Calculated properties

compound; symmetry; case; method; remark; surface energy σ [J/m^2]
hexagonal Ti6ZnAs2; P-62m; (10-10) facet, 11.9 Å film; SCAN+rVV10; doubtful: it includes the strain energy of another functional's geometry; 2.2